Computed values

Hf2TaGe6 in C222, (0 0 1) surface, 20.7 Å thick by DFT-HSE06 → calculated VBM–CBM gap 0.00 eV
Ga3Al3N5Sb in P3m1, O replacing N (site 1 of 5), 20% O substitution by LAK → D(E) averaged from about 0.4 eV below to about 0.4 eV above EF 0.081 states/eV per atom
ScSbSe2Te in Cm, isolated sheet, number of layers: 1 by rVV10 → formation enthalpy -0.80 eV atom⁻¹
In3Al2P4As in C2, (100) surface, 4.5 Å film by DFT-HSE06 → electron affinity 4.29 eV
SrMg5Se6 in C2/m by DFT-PBEsol → formation enthalpy -1.36 eV atom⁻¹
LaInO3 in P21/m, (0 1 0) surface, 6.1 Å thick by DFT-PBEsol → electron affinity 2.72 eV
CaLaS2 in P4/mmm, (1 1 0) surface, 17.2 Å thick by optB88-vdW → D(E) averaged from about 0.2 eV below to about 0.2 eV above EF 0.280 states/eV per atom
YRu2CP in C2/c, Ca replacing Y, 1 out of 6 by DFT-HSE06 → substitution energy E_sub 1.36 eV
IrCo2Ni, slab model of the (11-20) surface, approximately 8 Å thick by TM → WF 4.67 eV
Au4Cu in I4/m, (1 0 0) surface, 6.4 Å thick by DFT-r2SCAN (remark: doubtful) → D(E) averaged from about 0.2 eV below to about 0.2 eV above EF 0.313 states/eV per atom
Cs2K2ZnBi2 in R-3m by DFT (LDA) → calculated VBM–CBM gap 0.64 eV
Y2Sc4Sn3O2 in I4/mmm, (1 0 1) surface, 8.5 Å thick by r2SCAN+D3(BJ) → electron affinity 2.86 eV